Computed values

Q: What does BLYP give for Pt6Si2Ge in P-6 (remark: doubtful: it includes the strain energy of another functional's geometry)?
A: The energy of mixing from Pt2Ge and Pt2Si in the P-62m structure is -5.515 meV/atom.